## low-density non-crystalline InGaZnO4 (mass density 4.75 g/cm³), O atom (bonded to 4 Zn at 1.88 to 2.06 Å), pristine, quenched model 1
HSE06 on r2SCAN geometries results
remark: such values missed their lab check; a learned potential made the glass
quadrupole coupling C_Q of ¹⁷O: -2.33 MHz

## amorphous In-Zn oxide (In:Zn = 1:1), O atom (bonded to 1 In and 3 Zn at 1.95 to 2.42 Å), defect-free, quenched sample 4
r2SCAN with semicore states results
remark: such values missed their lab check; a learned potential made the glass; the sign means little, as η is near 1
quadrupole coupling C_Q of ¹⁷O: 3.93 MHz